Relaxed structures from a DFT study of S on Ge's site at the 30° Shockley partial in Ge (Fd-3m)

They can include metastable forms and reference structures, such as a clean host or a free molecule. Learned potentials proposed many of the starting structures, and made any amorphous part.

The defect in the dipole's cell (Ge575S, charge +2), relaxed in r2SCAN:
576
Lattice="21.4749 -19.7064 0.976 20.3655 19.7064 -0.8394 0 0 16.0607" pbc="T T T"
Ge 12.509 9.43 -0.341
Ge 28.772 10.244 -0.278
Ge 17.219 6.149 -0.166
Ge 26.489 6.965 -0.173
Ge 19.52 9.42 -0.157
Ge 26.467 9.415 -0.194
Ge 21.84 10.233 -0.15
Ge 14.842 10.259 -0.236
Ge 14.862 12.739 -0.228
Ge 24.165 13.513 -0.153
Ge 17.276 3.688 -0.09
Ge 24.238 3.686 -0.059
Ge 24.183 6.142 -0.127
Ge 19.541 6.959 -0.133
Ge 21.85 12.695 -0.127
Ge 17.208 13.528 -0.149
Ge 17.265 15.991 -0.079
Ge 24.206 15.972 -0.087
Ge 21.936 2.862 -0.041
Ge 19.607 16.812 -0.049
Ge 19.747 -0.414 0.095
Ge 15.2 0.406 0.078
Ge 22.048 0.404 0.078
Ge 19.889 -2.872 0.201
Ge 12.934 -0.428 0.155
Ge 12.969 -2.901 0.287
Ge 26.876 -2.865 0.291
Ge 29.328 -6.942 0.433
Ge 10.746 -6.304 0.459
Ge 31.661 -6.085 0.53
Ge 10.739 -3.896 0.455
Ge 31.674 -3.587 0.489
Ge 8.409 -7.028 0.58
Ge 6.142 -2.896 0.693
Ge 34.038 -2.805 0.855
Ge 6.212 -0.409 0.865
Ge 3.956 0.432 0.96
Ge 41.265 -0.419 1.071
Ge 38.965 0.418 1.111
Ge 4.238 2.89 1.198
Ge 34.253 -0.349 1.251
Ge 6.604 3.692 1.276
Ge 6.65 6.16 1.369
Ge 34.562 3.766 1.492
Ge 34.583 6.204 1.545
Ge 8.997 6.945 1.58
Ge 11.344 10.274 1.639
Ge 13.707 6.141 1.745
Ge 29.94 7.035 1.72
Ge 29.935 9.466 1.716
Ge 9.601 -0.653 1.788
Ge 11.433 2.813 1.752
Ge 32.257 3.005 1.76
Ge 13.753 3.674 1.833
Ge 27.652 6.168 1.833
Ge 16.034 6.967 1.82
Ge 16.02 9.435 1.788
Ge 18.351 10.242 1.842
Ge 25.31 10.227 1.823
Ge 25.31 12.679 1.84
Ge 18.454 2.866 1.945
Ge 27.69 3.716 1.911
Ge 20.707 6.14 1.887
Ge 23.022 6.955 1.882
Ge 22.997 9.412 1.858
Ge 18.367 12.706 1.864
Ge 20.695 13.52 1.884
Ge 23.072 16.808 1.938
Ge 25.401 2.873 1.959
Ge 20.768 3.681 1.956
Ge 20.75 15.981 1.954
Ge 16.288 -0.417 2.139
Ge 23.223 -0.416 2.097
Ge 30.081 -0.391 2.077
Ge 11.749 0.386 2.134
Ge 18.59 0.409 2.103
Ge 25.509 0.417 2.085
Ge 18.764 -16.821 2.185
Ge 21.085 -15.989 2.162
Ge 21.138 -13.528 2.248
Ge 21.065 -3.689 2.22
Ge 16.421 -2.876 2.231
Ge 23.377 -2.872 2.23
Ge 16.524 -12.691 2.307
Ge 23.464 -12.709 2.264
Ge 16.525 -10.239 2.337
Ge 23.481 -10.245 2.301
Ge 18.837 -9.422 2.297
Ge 25.81 -9.432 2.349
Ge 18.812 -6.965 2.286
Ge 25.797 -6.967 2.331
Ge 14.172 -6.166 2.35
Ge 21.125 -6.148 2.277
Ge 14.127 -3.71 2.293
Ge 28.079 -3.68 2.337
Ge 32.244 0.637 2.346
Ge 28.125 -6.146 2.413
Ge 9.581 -3.009 2.429
Ge 30.398 -2.821 2.417
Ge 30.492 -10.275 2.512
Ge 11.895 -9.464 2.461
Ge 11.881 -7.023 2.48
Ge 32.84 -6.945 2.569
Ge 7.255 -6.223 2.609
Ge 7.277 -3.782 2.648
Ge 35.188 -6.157 2.76
Ge 35.239 -3.691 2.834
Ge 7.581 0.378 2.793
Ge 37.606 -2.892 2.92
Ge 2.832 -0.424 2.95
Ge 0.544 0.42 2.998
Ge 37.892 -0.434 3.131
Ge 35.634 0.404 3.191
Ge 7.802 2.826 3.267
Ge 35.703 2.883 3.44
Ge 10.174 6.084 3.624
Ge 33.43 7.011 3.574
Ge 10.172 3.587 3.685
Ge 31.104 3.884 3.736
Ge 31.094 6.29 3.72
Ge 12.507 6.942 3.725
Ge 12.511 9.427 3.676
Ge 26.498 6.972 3.849
Ge 26.472 9.424 3.826
Ge 14.848 10.24 3.788
Ge 28.784 10.24 3.755
Ge 14.873 12.709 3.803
Ge 14.945 2.858 3.887
Ge 28.871 2.894 3.9
Ge 17.267 3.685 3.929
Ge 17.209 6.149 3.851
Ge 24.192 6.144 3.893
Ge 19.534 6.959 3.883
Ge 19.517 9.422 3.857
Ge 21.838 10.236 3.865
Ge 21.853 12.699 3.885
Ge 17.211 13.518 3.876
Ge 24.173 13.515 3.861
Ge 24.223 15.976 3.922
Ge 21.944 2.866 3.979
Ge 24.247 3.687 3.964
Ge 17.274 15.98 3.954
Ge 19.609 16.808 3.976
Ge 19.787 -0.411 4.109
Ge 26.646 -0.411 4.119
Ge 15.075 0.403 4.127
Ge 22.084 0.409 4.102
Ge 28.913 0.425 4.06
Ge 22.224 -16.816 4.163
Ge 17.636 -15.98 4.215
Ge 24.561 -15.986 4.186
Ge 17.593 -3.694 4.239
Ge 19.896 -2.869 4.216
Ge 12.766 -0.454 4.233
Ge 17.674 -13.522 4.295
Ge 24.622 -13.523 4.275
Ge 19.988 -12.702 4.265
Ge 26.96 -12.712 4.341
Ge 19.996 -10.241 4.302
Ge 22.316 -9.426 4.305
Ge 15.345 -6.972 4.346
Ge 22.295 -6.965 4.294
Ge 17.651 -6.15 4.295
Ge 24.616 -6.153 4.323
Ge 24.561 -3.693 4.26
Ge 12.97 -2.902 4.31
Ge 26.876 -2.862 4.306
Ge 13.068 -10.264 4.438
Ge 26.987 -10.242 4.37
Ge 15.368 -9.424 4.354
Ge 29.334 -6.946 4.445
Ge 29.325 -9.43 4.491
Ge 10.699 -6.174 4.484
Ge 31.672 -6.092 4.539
Ge 10.681 -3.711 4.488
Ge 31.687 -3.599 4.481
Ge 8.404 -7.019 4.607
Ge 6.185 -2.929 4.699
Ge 34.084 -2.858 4.841
Ge 6.403 -0.46 4.811
Ge 4.099 0.409 4.921
Ge 32.325 0.628 4.919
Ge 41.251 -0.426 5.134
Ge 34.476 -0.426 5.177
Ge 38.972 0.418 5.193
Ge 4.258 2.878 5.2
Ge 6.617 3.682 5.271
Ge 6.657 6.153 5.373
Ge 34.593 3.773 5.471
Ge 32.304 2.971 5.629
Ge 34.596 6.21 5.552
Ge 9.001 6.942 5.59
Ge 11.343 10.274 5.655
Ge 11.401 2.796 5.783
Ge 13.695 6.13 5.766
Ge 16.026 6.957 5.844
Ge 29.963 6.999 5.775
Ge 16.018 9.426 5.814
Ge 29.946 9.441 5.754
Ge 25.306 10.227 5.841
Ge 13.733 3.657 5.855
Ge 27.717 3.701 5.909
Ge 20.707 6.143 5.901
Ge 27.664 6.155 5.85
Ge 23.021 6.957 5.895
Ge 22.994 9.414 5.873
Ge 18.35 10.234 5.861
Ge 18.373 12.697 5.884
Ge 25.302 12.677 5.862
Ge 20.7 13.517 5.9
Ge 23.085 16.809 5.949
Ge 30.293 -0.361 5.973
Ge 18.456 2.869 5.958
Ge 25.421 2.867 5.977
Ge 20.768 3.684 5.97
Ge 20.761 15.978 5.97
Ge 16.321 -0.419 6.109
Ge 23.242 -0.414 6.137
Ge 18.611 0.412 6.091
Ge 25.542 0.411 6.132
Ge 18.763 -16.815 6.206
Ge 21.084 -15.982 6.183
Ge 21.067 -3.687 6.237
Ge 16.425 -2.877 6.238
Ge 23.38 -2.871 6.247
Ge 21.139 -13.521 6.267
Ge 16.535 -12.685 6.317
Ge 23.464 -12.7 6.282
Ge 23.485 -10.236 6.317
Ge 18.841 -9.419 6.315
Ge 18.813 -6.962 6.306
Ge 25.809 -6.956 6.345
Ge 21.127 -6.146 6.295
Ge 14.132 -3.714 6.315
Ge 28.11 -3.66 6.343
Ge 11.575 0.359 6.256
Ge 16.53 -10.234 6.352
Ge 11.897 -9.465 6.45
Ge 25.815 -9.423 6.366
Ge 11.884 -7.027 6.445
Ge 14.178 -6.17 6.359
Ge 28.141 -6.132 6.422
Ge 30.445 -2.801 6.412
Ge 30.493 -10.278 6.526
Ge 32.836 -6.946 6.589
Ge 7.245 -6.227 6.638
Ge 9.548 -3 6.578
Ge 7.253 -3.788 6.702
Ge 35.186 -6.172 6.779
Ge 35.24 -3.711 6.854
Ge 37.594 -2.89 6.941
Ge 2.91 -0.423 6.916
Ge 7.392 0.416 6.915
Ge 0.626 0.42 6.98
Ge 9.529 -0.647 7.25
Ge 37.797 -0.422 7.179
Ge 35.52 0.458 7.234
Ge 7.765 2.849 7.301
Ge 35.675 2.919 7.462
Ge 10.164 6.09 7.644
Ge 33.436 7.009 7.583
Ge 10.152 3.595 7.707
Ge 31.202 3.65 7.749
Ge 31.158 6.123 7.73
Ge 12.501 6.945 7.743
Ge 12.508 9.43 7.693
Ge 26.469 9.412 7.838
Ge 14.845 10.247 7.811
Ge 28.778 10.232 7.769
Ge 14.869 12.721 7.83
Ge 14.958 2.856 7.899
Ge 28.896 2.881 7.907
Ge 17.273 3.69 7.943
Ge 24.187 6.14 7.906
Ge 17.216 6.151 7.868
Ge 19.538 6.961 7.899
Ge 26.495 6.961 7.858
Ge 19.517 9.422 7.876
Ge 21.837 10.236 7.882
Ge 21.847 12.697 7.906
Ge 17.213 13.519 7.889
Ge 24.162 13.515 7.881
Ge 24.204 15.974 7.946
Ge 29.151 0.439 8.037
Ge 21.941 2.863 7.99
Ge 24.246 3.683 7.97
Ge 17.277 15.981 7.967
Ge 19.618 16.81 7.989
Ge 19.754 -0.413 8.132
Ge 26.819 -0.406 8.109
Ge 15.194 0.406 8.11
Ge 22.059 0.405 8.119
Ge 22.241 -16.814 8.171
Ge 17.627 -15.98 8.234
Ge 24.576 -15.987 8.191
Ge 19.891 -2.871 8.232
Ge 12.929 -0.429 8.187
Ge 17.671 -13.521 8.313
Ge 24.63 -13.524 8.284
Ge 19.986 -12.701 8.283
Ge 19.999 -10.24 8.318
Ge 22.319 -9.423 8.322
Ge 22.303 -6.96 8.308
Ge 17.641 -6.15 8.312
Ge 24.626 -6.146 8.336
Ge 17.586 -3.691 8.256
Ge 24.575 -3.684 8.27
Ge 12.967 -2.902 8.319
Ge 26.899 -2.863 8.313
Ge 26.968 -12.718 8.351
Ge 26.99 -10.245 8.383
Ge 15.363 -9.432 8.371
Ge 15.334 -6.978 8.364
Ge 13.052 -10.25 8.452
Ge 29.326 -9.429 8.505
Ge 29.333 -6.944 8.459
Ge 10.745 -6.306 8.492
Ge 10.737 -3.898 8.488
Ge 31.684 -3.586 8.499
Ge 8.411 -7.037 8.62
Ge 31.665 -6.082 8.556
Ge 6.14 -2.892 8.725
Ge 34.075 -2.843 8.839
Ge 6.208 -0.406 8.897
Ge 3.951 0.433 8.993
Ge 41.316 -0.425 9.113
Ge 34.327 -0.4 9.174
Ge 39.034 0.415 9.162
Ge 4.236 2.891 9.229
Ge 6.603 3.692 9.307
Ge 6.649 6.161 9.4
Ge 34.57 3.769 9.516
Ge 34.588 6.204 9.568
Ge 8.996 6.947 9.611
Ge 29.979 6.958 9.744
Ge 29.953 9.411 9.748
Ge 11.343 10.281 9.672
Ge 9.597 -0.652 9.819
Ge 11.431 2.813 9.783
Ge 32.327 2.847 9.789
Ge 13.706 6.142 9.777
Ge 16.02 9.432 9.831
Ge 13.75 3.675 9.865
Ge 27.713 3.696 9.906
Ge 20.706 6.14 9.917
Ge 27.668 6.149 9.853
Ge 16.033 6.965 9.858
Ge 23.021 6.955 9.91
Ge 22.997 9.412 9.887
Ge 18.35 10.24 9.878
Ge 25.309 10.226 9.852
Ge 18.368 12.704 9.903
Ge 25.31 12.678 9.87
Ge 20.694 13.519 9.92
Ge 18.453 2.865 9.974
Ge 25.421 2.863 9.977
Ge 20.767 3.681 9.983
Ge 20.751 15.98 9.994
Ge 23.073 16.809 9.974
Ge 23.277 -0.415 10.116
Ge 30.272 -0.364 10.137
Ge 18.585 0.408 10.131
Ge 25.59 0.408 10.089
Ge 18.773 -16.819 10.215
Ge 21.092 -15.986 10.193
Ge 21.072 -3.686 10.249
Ge 16.284 -0.42 10.169
Ge 11.745 0.386 10.165
Ge 21.142 -13.525 10.281
Ge 16.531 -12.692 10.338
Ge 23.467 -12.706 10.296
Ge 23.484 -10.242 10.332
Ge 18.839 -9.421 10.328
Ge 18.816 -6.963 10.316
Ge 21.13 -6.146 10.307
Ge 14.126 -3.714 10.325
Ge 16.419 -2.878 10.261
Ge 23.388 -2.872 10.257
Ge 16.528 -10.24 10.368
Ge 25.813 -9.429 10.379
Ge 25.802 -6.963 10.36
Ge 14.171 -6.172 10.381
Ge 28.131 -6.144 10.439
Ge 28.096 -3.677 10.355
Ge 30.414 -2.814 10.436
Ge 30.491 -10.272 10.544
Ge 11.896 -9.472 10.493
Ge 11.879 -7.03 10.512
Ge 9.58 -3.009 10.46
Ge 32.834 -6.936 10.604
Ge 7.252 -6.22 10.639
Ge 32.527 0.505 10.556
Ge 7.275 -3.779 10.679
Ge 35.178 -6.134 10.803
Ge 7.578 0.38 10.825
Ge 35.216 -3.655 10.874
Ge 37.603 -2.891 10.956
Ge 2.839 -0.424 10.993
Ge 0.554 0.418 11.049
Ge 35.686 0.41 11.122
Ge 37.937 -0.442 11.172
Ge 7.801 2.828 11.298
Ge 35.717 2.874 11.447
Ge 33.427 6.988 11.601
Ge 10.171 3.589 11.716
Ge 31.119 3.748 11.733
Ge 10.173 6.086 11.655
Ge 12.509 9.431 11.708
Ge 31.118 6.191 11.766
Ge 12.507 6.945 11.756
Ge 26.475 9.416 11.849
Ge 28.787 10.23 11.767
Ge 14.842 10.254 11.824
Ge 14.861 12.731 11.843
Ge 14.945 2.857 11.916
Ge 28.848 2.898 11.929
Ge 17.211 6.145 11.883
Ge 24.194 6.14 11.915
Ge 19.534 6.958 11.913
Ge 26.503 6.963 11.866
Ge 19.518 9.42 11.889
Ge 21.839 10.235 11.895
Ge 21.855 12.697 11.917
Ge 17.205 13.522 11.911
Ge 24.174 13.515 11.891
Ge 28.982 0.448 12.046
Ge 21.947 2.862 12.001
Ge 17.267 3.682 11.959
Ge 24.252 3.682 11.978
Ge 17.261 15.984 11.992
Ge 24.225 15.976 11.955
Ge 19.6 16.808 12.012
Ge 19.793 -0.414 12.127
Ge 22.094 0.405 12.108
Ge 22.225 -16.816 12.197
Ge 17.645 -15.979 12.25
Ge 24.561 -15.986 12.219
Ge 19.896 -2.873 12.244
Ge 26.704 -0.414 12.15
Ge 15.073 0.402 12.156
Ge 17.674 -13.524 12.329
Ge 24.622 -13.523 12.308
Ge 19.989 -12.701 12.298
Ge 19.997 -10.241 12.333
Ge 22.317 -9.424 12.336
Ge 22.297 -6.963 12.324
Ge 17.648 -6.156 12.324
Ge 17.592 -3.698 12.269
Ge 24.567 -3.69 12.288
Ge 12.969 -2.904 12.34
Ge 26.888 -2.865 12.327
Ge 12.764 -0.455 12.262
Ge 26.96 -12.713 12.373
Ge 26.984 -10.243 12.401
Ge 15.363 -9.436 12.385
Ge 15.342 -6.981 12.377
Ge 24.621 -6.15 12.353
Ge 13.063 -10.281 12.47
Ge 29.32 -9.431 12.524
Ge 29.322 -6.95 12.476
Ge 10.699 -6.176 12.514
Ge 10.681 -3.712 12.518
Ge 31.641 -3.611 12.504
Ge 8.405 -7.026 12.628
Ge 31.652 -6.099 12.577
Ge 6.185 -2.925 12.729
Ge 33.972 -2.772 12.833
Ge 6.405 -0.457 12.845
Ge 34.102 -0.255 12.908
Ge 4.103 0.41 12.96
Ge 41.239 -0.427 13.18
Ge 38.955 0.42 13.247
Ge 4.259 2.88 13.233
Ge 6.618 3.683 13.303
Ge 6.658 6.154 13.404
Ge 34.576 3.692 13.516
Ge 34.56 6.156 13.581
Ge 9.002 6.945 13.621
Ge 11.342 10.28 13.686
Ge 11.402 2.796 13.813
Ge 32.22 2.987 13.781
Ge 13.696 6.129 13.796
Ge 29.953 7 13.778
Ge 16.019 9.426 13.84
Ge 29.942 9.441 13.766
Ge 13.735 3.656 13.884
Ge 27.694 3.706 13.94
Ge 20.71 6.14 13.928
Ge 27.655 6.159 13.877
Ge 16.027 6.957 13.872
Ge 23.023 6.954 13.92
Ge 22.997 9.411 13.9
Ge 18.351 10.235 13.891
Ge 25.308 10.223 13.865
Ge 18.373 12.699 13.913
Ge 25.305 12.674 13.889
Ge 20.7 13.517 13.93
Ge 18.459 2.865 13.985
Ge 25.404 2.867 14.003
Ge 20.771 3.681 13.994
Ge 20.76 15.978 14
Ge 23.085 16.809 13.979
Ge 16.323 -0.42 14.134
Ge 23.226 -0.42 14.148
Ge 30.099 -0.325 14.122
Ge 18.614 0.409 14.112
Ge 25.519 0.41 14.132
Ge 18.762 -16.815 14.244
Ge 21.083 -15.981 14.217
Ge 21.139 -13.521 14.3
Ge 23.464 -12.698 14.314
Ge 23.486 -10.234 14.349
Ge 18.828 -9.434 14.345
Ge 18.806 -6.973 14.336
Ge 21.12 -6.154 14.325
Ge 14.132 -3.715 14.344
Ge 21.062 -3.694 14.266
Ge 16.425 -2.878 14.267
Ge 23.375 -2.876 14.274
Ge 11.578 0.36 14.286
S 32.18 0.695 14.306
Ge 16.509 -12.718 14.351
Ge 16.514 -10.258 14.383
Ge 25.817 -9.417 14.397
Ge 25.81 -6.947 14.378
Ge 14.177 -6.172 14.387
Ge 28.105 -3.638 14.38
Ge 11.895 -9.47 14.478
Ge 11.884 -7.031 14.473
Ge 28.144 -6.118 14.457
Ge 30.451 -2.782 14.464
Ge 30.492 -10.275 14.558
Ge 32.829 -6.939 14.619
Ge 9.549 -2.999 14.608
Ge 7.246 -6.226 14.658
Ge 7.254 -3.788 14.728
Ge 35.159 -6.101 14.796
Ge 35.183 -3.606 14.869
Ge 7.398 0.417 14.946
Ge 37.565 -2.866 14.963
Ge 2.905 -0.423 14.951
Ge 0.617 0.419 15.019
Ge 37.669 -0.393 15.181
Ge 35.317 0.441 15.178
Ge 9.533 -0.647 15.28
Ge 7.767 2.85 15.331
Ge 35.661 2.877 15.518
Ge 33.426 7.002 15.618
Ge 10.154 3.596 15.737
Ge 10.165 6.09 15.674
Ge 31.107 3.771 15.827
Ge 31.112 6.214 15.774
Ge 12.503 6.945 15.772
Ge 14.961 2.856 15.928
Ge 28.835 2.906 15.962
Ge 28.942 0.456 16.124
Ge 22.24 -16.815 16.204
Ge 24.575 -15.987 16.222
Ge 26.673 -0.414 16.16
Ge 17.61 -15.99 16.269
Ge 17.659 -13.532 16.345
Ge 24.63 -13.524 16.315
Ge 19.977 -12.707 16.313
Ge 19.993 -10.247 16.348
Ge 22.295 -6.967 16.339
Ge 17.639 -6.152 16.341
Ge 17.585 -3.693 16.285
Ge 24.558 -3.692 16.303
Ge 26.968 -12.718 16.382
Ge 26.989 -10.245 16.414
Ge 15.359 -9.434 16.401
Ge 22.313 -9.428 16.352
Ge 15.333 -6.98 16.393
Ge 24.617 -6.152 16.369
Ge 13.05 -10.254 16.481
Ge 29.324 -9.428 16.536
